First-principles data

Ta4Cu2O11 in No. 167
functional: r²SCAN+U
net magnetic moment μ: 0.0 Bohr magnetons per atom

Zn5Ga3Al3 in R3m
functional: r2SCAN meta-GGA
net magnetic moment μ: 0.0 Bohr magnetons per atom